r2SCAN+rVV10 gives a surface Zr atom (bonded to 6 O, and to O of the adsorbate; 1.5 Å below the adsorbate-free surface's top heavy atom) beside intact adsorbed tBuCOOH on hydroxylated (1̄11) surface of monoclinic ZrO₂ with 4.5 bridging OH groups per nm² (coverage 0.75 × 10¹⁴ cm⁻²) (remark: at best metastable, as a reacted form is lower) a shortest bond length Zr-O of 2.06 Å, a longest bond length Zr-O of 2.33 Å and a bond length Zr-O (to the adsorbate) of 2.27 Å.